1. Mn3Al3SiGe2 [Aem2, No. 39]: MACE-MPA-0 (machine-learned potential) polycrystalline transverse sound velocity 3.729 km/s, θD^el 527.6 K
2. FeCo4Ni8 [C2/m], at 2 GPa: hybrid DFT (HSE06) net magnetization 1.31 μ_B/atom
3. NpAu2Ge2 [I4/mmm, No. 139]: DFT (r2SCAN) (remark: not the ground state; doubtful: the cell isn't fully relaxed) atomic volume 20.0 Å^3/atom
4. MgCN2 [R-3m]: DFT-LDA atomic volume 10.4 Å^3/atom